[HSE06+D3(BJ)] trigonal NbSeS [P3̄m1], ordering with P3̄m1 symmetry, 12% of pairs unlike (remark: doubtful: it includes the strain energy of another functional's geometry): energy per atom referenced to the P3̄m1-ordered phase with 25% unlike pairs = -4.280 meV/atom
[HSE] trigonal ordered Sr₀.₅Ca₀.₅O [P3̄m1]: energy per atom referenced to the P3̄m1-ordered phase with 25% unlike pairs = 0.510 meV/atom